Computed values

Formula & Space group & System & Method & Remark & Result \\
\hline
CrRuIr2 & P4/mmm & - & SCAN & doubtful & electronic DOS in a window of about ±0.2 eV centered on the Fermi energy 0.722 states/eV per atom; mean Fermi speed 5.497 10⁵ m/s; spin polarization around the Fermi energy 15.41 %; highest spin magnetic moment among all atomic sites 2.155 μB \\
Sc2Cr2CSi2 & C2/m & - & SCAN+rVV10 & - & electronic DOS in a window of about ±0.2 eV centered on the Fermi energy 0.338 states/eV per atom \\
La2Rh2PdGe3 & Amm2 & on the lattice of La2Rh2PdSi3 & r²SCAN & - & electronic DOS in a window of about ±0.2 eV centered on the Fermi energy 0.425 states/eV per atom \\
intermetallic PtNi2In4 & R-3m & - & AM05 & - & electronic DOS in a window of about ±0.2 eV centered on the Fermi energy 0.570 states/eV per atom \\